DFT results

[r²SCAN] La3Ni8Au in Cm: lattice parameter a = 8.762 Å, b-axis length = 5.059 Å, c lattice constant = 8.866 Å
[HSE] wolframite-type GaTaO4, Ag_Ta, 1 of 8 replaced (remark: doubtful: it includes the strain energy of another functional's geometry): substitution energy E_sub = 14.30 eV
[TASK] (100) LaBS3 surface in P21/m, thickness t = 10.0 Å: E_vac − E_CBM = 3.25 eV
[r²SCAN] KLaSiSe4 in P21, Vac_K[0], 28-atom cell, chemical potentials of the pure elements: defect formation enthalpy ΔH_f = 3.96 eV
[r²SCAN] MoIr5RhGa in Pmmm: crystallographic density D_x = 17.95 g cm⁻³, ⟨d_NN⟩ = 2.698 Å, lattice parameter a = 3.834 Å, b-axis length = 5.443 Å, c lattice constant = 5.451 Å, average nearest-neighbor distance around Rh (CN = 12) = 2.717 Å
[HISS+SOC] ZrNiCuSi2 in I-4m2: calculated band gap = 0.00 eV
[r²SCAN+D3(BJ)] (010) SrZrSe3 surface in Pnma, thickness t = 5.9 Å: calculated band gap = 1.78 eV
[SevenNet-0 (machine-learned potential)] (100) Lu2Ni2In surface in P4/mbm, thickness t = 3.6 Å: surface formation energy = 1.20 J/m²
[r²SCAN+SOC] (10-11) ThCd2 surface in P6/mmm, thickness t = 10.6 Å: surface formation energy = 0.97 J/m²
[HSE] Zr2Ir3In2 in R-3m: formation energy from the elements = -0.80 eV atom⁻¹
[r²SCAN] LaScO3 in R-3: c44 = 48.07 GPa, Poisson's ratio (Hill) = 0.343, speed of sound (longitudinal, polycrystalline) = 6.134 km/s, transverse wave speed c_T in a polycrystalline solid = 2.997 km/s, θ_D from elastic constants = 412.3 K
[HISS] InCrO3 in Pnma, (100) surface, 8.0 Å film (remark: not the ground state; doubtful: it includes the strain energy of another functional's geometry): surface formation energy = 1.78 J/m²
[HISS] Sn2NiF6 in P-3, 2D sheet, 1 monolayer: magnetization M = 0.22 μ_B/atom
[HISS] In7NP6 in Cm, As_P (site 3 of 3), 1 of 12 replaced: calculated widest DOS gap near the Fermi level E_F = 0.815 eV, calculated energy separation between the highest filled and lowest empty states = 0.815 eV
[r²SCAN] (10-10) SrLa2Cu6 surface in P6/mmm, thickness t = 6.4 Å: ⟨d_NN⟩ = 2.650 Å, height difference between the highest and lowest nuclei in the film = 4.170 Å, shortest interatomic distance = 2.439 Å
[PET-OMat-S (machine-learned potential)] W2Mo2Co in Cm: V/N = 15.1 A^3/atom